Calculated properties

At the DFT (PBEsol) level, In segregated at the Σ7 (321)[-111] symmetric tilt grain boundary in fcc Cu (one solute atom per 0.96 nm²) (remark: only its sign in r2SCAN was checked against measurements) shows a change in ideal work of separation per segregant atom, Rice-Wang thermodynamic model, segregant at its most favourable site on either fracture surface (negative if embrittling) of -0.52 eV. At the r2SCAN meta-GGA level, Mg segregated at the Σ9 (114)[1-10] symmetric tilt grain boundary in bcc W (one solute atom per 0.85 nm²) (remark: only its sign was checked against measurements) shows a Rice-Wang change in work of separation per solute atom, solute left in its as-cleaved position (negative if embrittling) of -1.07 eV and a ΔW_sep per unit area, no solute redistribution after cleavage of -0.20 J/m².